## RuPtNi2(100) (I-4m2), 3.6 Å thick film
DFT (PBEsol) results
density of states within about 0.2 eV of the Fermi level: 1.742 states/eV per atom
spin polarisation near the Fermi level: -7.01 %
largest spin moment on one atom: 0.543 μB